According to optB88-vdW//rev-vdW-DF2, acac loss from adsorbed MoO2(acac), giving MoO2* + acac*, on Mo(110) (acac: acetylacetonate) (remark: the same calculation in rev-vdW-DF2 missed its lab check; the barrier may be too low, as DFT didn't follow the whole path; an earlier saddle may be higher) has an activation barrier relative to the adsorbed reactant of 0.58 eV.
At the RPBE//rev-vdW-DF2 level, CH3CH(CH3)O loss from AlH(CH3CH(CH3)O)* to give AlH* + CH3CH(CH3)O* on Al3Ti(110) (Al-terminated) (remark: the saddle has no imaginary mode on a rigid slab) shows an activation barrier relative to the adsorbed reactant of 0.64 eV.
At the r2SCAN+rVV10//rev-vdW-DF2 level, N2H4(ads) → 2 NH2(ads) on Ru(0001) (remark: the same calculation in rev-vdW-DF2 missed its lab check) shows an activation barrier relative to the adsorbed reactant of 0.40 eV and a saddle-point energy with respect to the gaseous reactant of -1.51 eV.
According to optB88-vdW//rev-vdW-DF2, CH3N(C)CH2CH2N* → CH3NCH2CH2N* + C* on Al/Ni-terminated NiAl(110) (remark: the same calculation in rev-vdW-DF2 missed its lab check) has an activation barrier relative to the adsorbed reactant of 1.05 eV.
According to r2SCAN+rVV10//rev-vdW-DF2, the dissociation of adsorbed CH3C(CH2)CH2 into adsorbed CH3C(CH)CH2 and H on the N/Ti-terminated TiN(100) surface (remark: the same calculation in rev-vdW-DF2 missed its lab check) has an activation barrier relative to the adsorbed reactant of 2.02 eV.
At the optB88-vdW//rev-vdW-DF2 level, the dissociation of adsorbed NBN into adsorbed BN and N on Ir(211) (remark: the same calculation in rev-vdW-DF2 missed its lab check; the barrier may be too low, as DFT didn't follow the whole path) shows an activation barrier relative to the adsorbed reactant of 0.59 eV.
At the optB88-vdW//rev-vdW-DF2 level, the reaction CH2NH2* → CH2NH* + H* on Ni-terminated δ-Ni2Si(100) (axes b < a < c) (remark: the same calculation in rev-vdW-DF2 missed its lab check) shows an activation barrier relative to the adsorbed reactant of 1.17 eV.
At the optB88-vdW//rev-vdW-DF2 level, the reaction Ta(N(CH3)2)4(NH)* → Ta(N(CH3)2)4N* + H* on N-terminated ε-TaN(10-11) (remark: the same calculation in rev-vdW-DF2 missed its lab check) shows an activation barrier relative to the adsorbed reactant of 0.72 eV.
According to r2SCAN+rVV10//rev-vdW-DF2, the dissociation of adsorbed cyclo[CH(SiH)CHCHCHCH] into adsorbed Cp and SiH on the Si-terminated C49-TiSi2(021) surface (lattice parameters a < c < b) (remark: the same calculation in rev-vdW-DF2 missed its lab check) has an activation barrier relative to the adsorbed reactant of 0.68 eV.
At the rev-vdW-DF2 level, the bond scission of adsorbed Al(C2H5)3Br that gives Al(C2H5)2Br* and C2H5* on the Al-terminated (110) surface of Al3Ta (remark: this method missed its lab check; only an estimate, as no saddle converged) shows an activation barrier relative to the adsorbed reactant of 0.41 eV.
According to optB88-vdW//rev-vdW-DF2, the dissociation of adsorbed CH2CO into adsorbed CH2C and O on W(110) (remark: the same calculation in rev-vdW-DF2 missed its lab check) has an activation barrier relative to the adsorbed reactant of 0.33 eV and a saddle-point energy with respect to the gaseous reactant of -2.59 eV.
At the optB88-vdW//rev-vdW-DF2 level, the reaction CH3CHO* → CH3CO* + H* on Si-terminated IrSi(011) (axes b < a < c) (remark: the same calculation in rev-vdW-DF2 missed its lab check) shows an activation barrier relative to the adsorbed reactant of 0.60 eV and a saddle-point energy with respect to the gaseous reactant of -1.04 eV.